Computed values

trigonal Ba5V5O14 [P-3m1, trigonal]
functional: r2SCAN
ΔHf: -3.0 eV/atom

monoclinic CsCOF3 [P2_1/c, monoclinic]
functional: HSE06
theoretical bandgap: 8.0 eV

tetragonal Sr5B4SeO14 [P4/mnc, tetragonal]
functional: r2SCAN
net magnetic moment μ: 0.0 μB per atom

Nb2CuSi2 [Immm]
functional: r²SCAN+rVV10
modulus of rigidity (G): 113.5 GPa
tensile modulus: 287 GPa

tetragonal Ca2WMoO8 [I-4, tetragonal]
functional: r2SCAN
ΔHf: -2.8 eV/atom

SrFe2(P2O7)2 [P-1]
functional: PBEsol+DMFT at 600 K, paramagnetic
largest unscreened (instantaneous) local moment along one axis within DMFT: 4.76 μ_B
largest long-time local moment (z component, paramagnetic DMFT): 4.70 μ_B
paramagnetic DFT+DMFT gap: 4.7 eV

tetragonal MnFe2Co3 [P4/mmm, tetragonal]
functional: r2SCAN
magnetic polarization (J = μ_0M) from r2SCAN: 2.37 T

triclinic P4O7Se [P-1, triclinic], (-111) surface plane
functional: r²SCAN+rVV10
specific surface energy: 0.2 J/m^2